First-principles data

compound, space group, functional, result
calcium diazenide (CaN2), "I4/mmm, tetragonal", DFT (PBE), net magnetic moment μ 0.00 μB per atom
Bi3Na3O8, "Pm, monoclinic", r2SCAN meta-GGA, E_form -1.33 eV per atom